DFT results

CaAg2 in Imma was studied in RPBE + Boltzmann transport (remark: the same calculation in r2SCAN missed its lab check), where its electrical resistivity due to phonon scattering at 295 K, current along a equals 6.09 μΩ-cm, its phonon-limited electrical resistivity along b at 295 K equals 11.4 μΩ-cm, its phonon-limited electrical resistivity along c at 295 K equals 8.41 μΩ-cm and its phonon-limited electrical resistivity at 295 K, averaged over directions equals 8.10 μΩ-cm.